Calculated properties

* IrCo2Ga3 (space group P4/mmm), pressure: 9 GPa: DFT (r2SCAN) V/N 11.9 A^3/atom